DFT results

Within r²SCAN, near-interface oxygen vacancy in a-Al2O3/a-InGaZn4O7 (site in the amorphous InGaZn4O7 film, 0.2 Å off interface 2, bonds to 1 aluminum, 1 indium and 1 zinc) (remark: one site in one model; one charge is only metastable; the glass itself may hold the carrier; the same calculation in HSE06 missed its lab check) is found to have a transition level above valence band of amorphous InGaZn4O7 (+1/0) of 1.37 eV. N_O point defect close to the interface of amorphous HfO2 on amorphous InGaZn4O7 (6.7 Å deep in a-InGaZn4O7, measured from interface 1) was studied in HISS (remark: one site in one model; includes a wider rearrangement of the stack; the same calculation in HSE06 missed its lab check), where its transition level above valence band of amorphous InGaZn4O7 (+3/+2) equals 1.73 eV, its transition level above valence band of amorphous InGaZn4O7 (+2/+1) equals 2.18 eV, its transition level above valence band of amorphous InGaZn4O7 (+2/0) equals 2.17 eV and its transition level above valence band of amorphous InGaZn4O7 (+1/-1) equals 2.15 eV.